RPBE//rev-vdW-DF2 predicts that the surface reaction [Ru(CH₃C(O)CHC(CH₂)O)(acac)]_ad → [Ru(acac)]_ad + [CH₃C(O)CHC(CH₂)O]_ad on the (101̄1) facet of Ru (acac: acetylacetonate) has a transition-state energy relative to the adsorbed reactant of 1.07 eV.
optB88-vdW//rev-vdW-DF2 gives N(CH₃)₂ loss from MoO(N(CH₃)₂)* to give MoO* + N(CH₃)₂* on molybdenum (321) (remark: the same calculation in rev-vdW-DF2 missed its lab check) a transition-state energy relative to the adsorbed reactant of 0.63 eV.
RPBE//rev-vdW-DF2 gives the loss of one H atom from adsorbed Si₂H₆ to the Rh(111) surface, leaving SiH₃SiH₂* and H*, at a silicon precoverage of 9.9 atoms per nm² (supercell area of 1.01 nm²) (remark: the reactant is unbound in this method, so this means little) a transition-state energy relative to the adsorbed reactant of 0.25 eV.
optB88-vdW//rev-vdW-DF2 gives the reaction Nb(CH3)Cl* → Nb(CH3)* + Cl* on Si-terminated NbSi2(10-12) (remark: the same calculation in rev-vdW-DF2 missed its lab check) a transition-state energy relative to the adsorbed reactant of 0.72 eV.
RPBE//rev-vdW-DF2 gives cyclo[CH₂CH₂CH₂CH₂CH₂CH₂]* → cyclo[CH₂CH₂CH₂CH₂CH₂CH]* + H* on Ir(111) (remark: the reactant is unbound in this method, so this means little) a transition-state energy relative to the adsorbed reactant of 0.82 eV.
optB88-vdW//rev-vdW-DF2 predicts that bond scission in adsorbed SiCl₂F₂ yielding SiClF₂* + Cl* on the Si/Ti-terminated (131) plane of the C54 polymorph of TiSi₂ (Miller indices for a < b < c) (remark: the same calculation in rev-vdW-DF2 missed its lab check) has a transition-state energy relative to the adsorbed reactant of 0.17 eV and a transition-state energy relative to the gas-phase reactant of -0.61 eV.